With DFT-r2SCAN, we obtain for GeMnTm [Pnma, No. 62] an interband ε2 (0.5 eV) of 34, an interband ε2 (0.75 eV) of 28, an interband ε2 (1 eV) of 23, an interband ε2 (1.25 eV) of 22, an interband ε2 (1.5 eV) of 19 and an interband ε2 (2 eV) of 17.